{"compound": "hydroxylated monoclinic HfO2(-111), with 2.3 terminal OH and 2.3 bridging OH per nm²", "system": "Al atom (in C2H6Al; bonded to 2 C, and to 2 O of the surface) of the adsorbed product of the step O-H* + AlMe3 → O-AlMe2* + CH4, coverage 0.76 per nm²", "method": "r2SCAN+rVV10", "remark": "the product may have lower forms", "shortest Al–C bond length [Å]": 1.95, "maximum Al–C bond length [Å]": 2.02, "shortest adsorbate–surface Al–O distance [Å]": 1.77, "longest Al–O bond length to the surface [Å]": 1.85, "height above the topmost non-hydrogen atom of the adsorbate-free surface [Å]": 0.7}
{"compound": "clean β-Si3N4(0001) surface", "system": "Al atom (bonded to 3 C, and to N of the surface) of intact adsorbed AlEt3, adsorbate coverage of 0.67 per nm²", "method": "r2SCAN+rVV10", "remark": "the surface is metastable, as it has a lower form; at best metastable, as a reacted form is lower", "shortest Al–C bond length [Å]": 1.95, "maximum Al–C bond length [Å]": 2.29, "Al–N bond length to the surface [Å]": 1.86, "height above the topmost non-hydrogen atom of the adsorbate-free surface [Å]": 1.6}